At the ωB97M-V/SMD//B3LYP-D4 level, the first transition state for NH3-assisted hydrolysis of the In–P bond in In(OH)2(H2O)-PH2 (InP cluster model) in aqueous solution (3 further explicit waters, etchant at 1 mol/L, hydrolysis; at this point: H transfer) shows a In-P Wiberg bond order (bond to the leaving group) of 0.69 and an intrinsic atomic orbital charge on the leaving P of 0.08 e.

According to DD-PBE0 on HSE06 geometries, a Sr substitutional on Hf next to a Ti substitutional on Hf in HfZrO4 (hafnium zirconate) [No. 7] (polar orthorhombic phase, Hf and Zr in alternate (001) planes, charge -1, spin 1/2, about C1 symmetry, nucleus: O with 1 O at 2.07 Å, 1 Hf at 2.08 Å, 1 Zr at 2.10 Å and 1 Sr at 2.33 Å, with the most spin) (remark: this charge is never the stable one) has an isotropic ¹⁷O hyperfine coupling a of -52.1 MHz, an axial ¹⁷O hyperfine coupling b (A∥ = a + 2b) of -93.7 MHz, a quadrupole coupling eQVzz/h of ¹⁷O of -9.61 MHz and a net spin on the atom (in its Voronoi cell) of 0.579 electrons.